{"compound": "Al4In2P2As3Sb", "space_group": "#8", "method": "rev-vdW-DF2", "remark": "doubtful: it includes the strain energy of another functional's geometry", "enthalpy of mixing ΔH_mix from the Cm end members In6P2As3Sb and Al6P2As3Sb [meV atom⁻¹]": 11.23}